ordered GaSe0.25S0.75 (No. 156), -2.4% biaxial strain parallel to (0001)
functional: PBE+D3(BJ)
remark: without LO-TO splitting
highest Γ-point phonon frequency: 365 cm⁻¹